{"compound": "HfZr4N5", "space_group": "C2/m", "method": "MACE-MPA-0 (machine-learned potential)", "lowest zone-center optical phonon frequency (negative if imaginary) [cm-1]": 99.86}
{"compound": "2H-Si", "system": "biaxial ε_∥ = +2.4%, (0001) plane", "method": "DFT-LDA", "lowest zone-center optical phonon frequency (negative if imaginary) [cm-1]": 95.06}
{"compound": "Ni3Pd3Sn2", "space_group": "Pmm2", "method": "MACE-MPA-0 (machine-learned potential)", "lowest zone-center optical phonon frequency (negative if imaginary) [cm-1]": 88.47}
{"compound": "Ga5Al3Te8", "space_group": "P3m1", "method": "PET-OMat-S+D3(BJ) (machine-learned potential)", "lowest zone-center optical phonon frequency (negative if imaginary) [cm-1]": 11.37}
{"compound": "orthorhombic ordered Si₀.₅Ge₀.₂₅Sn₀.₂₅", "space_group": "Pmm2", "system": "biaxial ε_∥ = +2%, (001) plane", "method": "GFN1-xTB (tight binding)", "lowest zone-center optical phonon frequency (negative if imaginary) [cm-1]": 62.14}
{"compound": "hexagonal Ca₃Ag₃PSb₂", "space_group": "P-6", "method": "PET-OMat-S (machine-learned potential)", "lowest zone-center optical phonon frequency (negative if imaginary) [cm-1]": 55.40}
{"compound": "cubic Co₂P (cobalt phosphide)", "space_group": "Fm-3m", "method": "PET-OMat-S (machine-learned potential)", "lowest zone-center optical phonon frequency (negative if imaginary) [cm-1]": 292.0}
{"compound": "trigonal ordered Cd₀.₅Zn₀.₅O", "space_group": "P3m1", "system": "-2.25% biaxial strain in (0001), no Poisson relaxation", "method": "DFT (PBEsol)", "lowest zone-center optical phonon frequency (negative if imaginary) [cm-1]": 51.31}
{"compound": "orthorhombic MgMnSSe", "space_group": "Pmm2", "method": "PW91+U", "remark": "not the ground state", "lowest zone-center optical phonon frequency (negative if imaginary) [cm-1]": 82.67}
{"compound": "rhombohedral Hf₃Zr₂CN₄", "space_group": "R3m", "method": "MACE-MPA-0 (machine-learned potential)", "lowest zone-center optical phonon frequency (negative if imaginary) [cm-1]": 72.76}
{"compound": "KLuS2", "space_group": "R-3m", "method": "r2SCAN meta-GGA", "lowest zone-center optical phonon frequency (negative if imaginary) [cm-1]": 106.8}
{"compound": "Be3MgO4", "space_group": "Pm", "method": "DFT (PBEsol)", "lowest zone-center optical phonon frequency (negative if imaginary) [cm-1]": 220.6, "⟨ε_∞⟩": 3.117, "directionally averaged long-wavelength refractive index": 1.765}
{"compound": "Ge7Sn5", "space_group": "R3", "method": "GFN1-xTB (tight binding)", "lowest zone-center optical phonon frequency (negative if imaginary) [cm-1]": 39.22}
{"compound": "orthorhombic ordered Sn₀.₅Si₀.₅O₂", "space_group": "Cmmm", "system": "biaxial ε_∥ = +3%, (001) plane", "method": "CHGNet 0.3.0 (machine-learned potential)", "lowest zone-center optical phonon frequency (negative if imaginary) [cm-1]": 149.8}
{"compound": "Sn3SSeTe", "space_group": "P3m1", "method": "DFT (PBEsol)", "lowest zone-center optical phonon frequency (negative if imaginary) [cm-1]": 25.05}
{"compound": "In4Ga3BN8", "space_group": "Pm", "method": "GFN1-xTB (tight binding)", "lowest zone-center optical phonon frequency (negative if imaginary) [cm-1]": -462.2}